When TaNb5N6 (P-6m2, hexagonal) is calculated with DFT-r2SCAN, the formation energy is -1.3 eV/atom.

When KLaTi2O6 (Imm2, orthorhombic) is calculated with TPSS (remark: doubtful: it includes the strain energy of another functional's geometry), the formation energy is -3.1 eV/atom.

We ran DFT-PBEsol on Hf2W (I4/mmm, tetragonal) and found that its formation energy is 0.1 eV/atom.

When Nb2OsNiSn2 (I-42d, tetragonal) is calculated with r2SCAN+rVV10, the formation energy is -0.3 eV/atom.

We ran optB86b-vdW on Al5N2As2Sb (R3m, rhombohedral) (remark: doubtful: it includes the strain energy of another functional's geometry) and found that its formation energy is -0.4 eV/atom.

We ran DFT-PBEsol on Pb2SnS2Te (P3m1, trigonal) and found that its formation energy is -0.5 eV/atom.

When In2TeS4 (C2/m, monoclinic) is calculated with rev-vdW-DF2, the formation energy is -0.4 eV/atom.

When LiSnP (P3m1, trigonal) is calculated with DFT-HSE06 (remark: doubtful: it includes the strain energy of another functional's geometry), the formation energy is -0.3 eV/atom.

We ran r2SCAN+SOC on Ti2TaC2 (C2/c, monoclinic) and found that its formation energy is -0.9 eV/atom.

We ran DFT-HSE06 on BaAgBiS3 (P21/m) and found that its formation energy is -1.0 eV/atom.

When Ag2HgPbS2TeSe (P1, triclinic) is calculated with DFT-PBEsol, the formation energy is -0.1 eV/atom.

When Hf3STe5 (R3, rhombohedral) is calculated with rVV10, the formation energy is -0.9 eV/atom.

We ran RPA@r2SCAN on LaHTeS (Pm, monoclinic) (remark: doubtful: it includes the strain energy of another functional's geometry) and found that its formation energy is -1.2 eV/atom.

We ran DFT-HSE06 on TaRu2 (P63/mmc, hexagonal) and found that its formation energy is -0.3 eV/atom.

When YScSi2 (Amm2, orthorhombic) is calculated with r2SCAN+SOC, the formation energy is -0.9 eV/atom.

When TaNbSi2As2 (P4mm, tetragonal) is calculated with PET-OMat-S (machine-learned potential), the formation energy is -0.5 eV/atom.